Calculated properties

Within LDA, KNa3C4N4 in Fmm2 (remark: doubtful: it includes the strain energy of another functional's geometry) is found to have a formation energy referenced to the Pmmn phases of NaCN and KCN of 7.649 meV per atom. Al5AuZr in No. 123 was studied in MS2, where its computed band gap equals 0.00 eV.